Crystal; Symmetry; Theory; Remark; Formation energy [eV/atom]
LaZr2Ir2; I4/mmm; r²SCAN+rVV10; doubtful: it includes the strain energy of another functional's geometry; -0.86
Cs2O2Pb; P-1; TPSS; doubtful: it includes the strain energy of another functional's geometry; -1.22